RPBE run on hexagonal Ba₂Pt₂H (P6̄m2), (101̄0) surface plane finished: E_ads(H) from RPBE = -0.04 eV, E_ads(Cl) from RPBE = -2.17 eV, DFT-RPBE ΔΔE_ads(H − Cl) = 2.13 eV
r2SCAN run on CaYSi2 (Pmma) finished: cell volume per atom = 23 Å³/atom
r2SCAN+rVV10 run on tetragonal CaZnN (P4/nmm) finished: net magnetic moment μ = 0.0 μB per atom
RPBE run on ThNi2Si2 (I4/mmm), (103) surface finished: non-dissociative N₂ adsorption energy with the RPBE functional = -0.26 eV
r2SCAN+rVV10 run on CsTlGe2Cl6 (R3) finished: ΔHf = -1.3 eV per atom
an optimally tuned hybrid (PBE-based) run on rhombohedral SrPtF₆ (R3̄) finished: tuned short-range exact-exchange mixing parameter = 42.0 %, spread Ω of the Wannier function used in the optimal tuning = 2.43 Å²
PBE run on tetragonal LiNi₂P₂ (I4/mmm) finished: net magnetic moment μ = 0.0 μB per atom
r2SCAN run on TlBi(AsO4)2 (I-4) finished: theoretical direct band gap = 2.47 eV